Simulation summary

Calculations on a Zn atom (bonded to 4 O; 3.19 Å from the defect) at interstitial H (charge -1; as H on metal; nearest metals Zn at 1.6 Å, Zn at 1.7 Å, Zn at 2.7 Å, In at 2.9 Å and Zn at 3.2 Å) in a-InZnO (In:Zn = 1:3) with r2SCAN meta-GGA (remark: not checked against measurements; a learned potential made the glass; usually not the lowest form at this charge; includes a lasting rearrangement of the glass; without the cell's charged background, about 0.2 eV higher per unit of positive charge; with the core hole its sign may differ) yield an initial-state Zn 1s core-level shift (CLS) from the mean Zn binding energy in the defect-free film of -0.09 eV and a Zn 1s binding energy shift in the initial-state approximation, relative to the same atom without the defect of -0.03 eV.